| Formula | Symmetry | Theory | Result |
|---|---|---|---|
| La2PdZn | P21/m | r²SCAN | C44 13.6 GPa; C55 5.9 GPa; C66 19.3 GPa; C15 1.7 GPa; C25 2.6 GPa; C35 4.0 GPa |
| iron vanadium telluride (FeVTe3) | P21/m, no. 11 | r2SCAN+rVV10 | C11 35.2 GPa; C12 13.2 GPa; C13 16.0 GPa; C22 68.6 GPa; C23 16.7 GPa; C33 68.7 GPa |
| ScZrZn6 intermetallic | Amm2, no. 38 | r²SCAN | C11 198 GPa; C12 59.0 GPa; C13 62.3 GPa; C22 128 GPa; C23 104 GPa; C33 127 GPa |
| stibivanite (VSb2O5) | C2/c, no. 15 | r2SCAN+U | C11 93.1 GPa; C12 3.7 GPa; C13 -7.9 GPa; C22 28.2 GPa; C23 26.1 GPa; C33 136 GPa |
| Nb5CrRu4 intermetallic | P4/mmm, no. 123 | r²SCAN | C11 393 GPa; C12 151 GPa; C13 170 GPa; C33 335 GPa; C44 66.3 GPa; C66 68.1 GPa |
| Sr5B3O9Cl | C2221, no. 20 | r²SCAN | C11 171 GPa; C12 47.6 GPa; C13 59.1 GPa; C22 110 GPa; C23 55.0 GPa; C33 126 GPa |
| NbPt7 intermetallic | C2/m, no. 12 | r²SCAN | C11 366 GPa; C12 234 GPa; C13 195 GPa; C22 362 GPa; C23 225 GPa; C33 390 GPa |
| CaMnTeO6 | P312 | r2SCAN+U | C11 271 GPa; C12 112 GPa; C13 61.6 GPa; C33 130 GPa; C44 49.6 GPa; C15 -14.5 GPa |
| lanthanum platinum phosphide (La2Pt3P) | Fmmm, no. 69 | r²SCAN | C44 25.1 GPa; C55 26.4 GPa; C66 25.8 GPa |
| hafnium zirconate | I41md, no. 109 | r²SCAN | C11 384 GPa; C12 237 GPa; C13 66.4 GPa; C33 306 GPa; C44 22.1 GPa; C66 177 GPa |
| Mg2As2O5 | P-1, no. 2 | r²SCAN | C44 37.3 GPa; C55 48.4 GPa; C66 29.2 GPa; C14 -9.5 GPa; C15 -1.4 GPa; C16 -8.3 GPa |
| LuBi2O4Cl | P4/mmm | r²SCAN | C11 184 GPa; C12 102 GPa; C13 32.5 GPa; C33 92.4 GPa; C44 25.3 GPa; C66 97.4 GPa |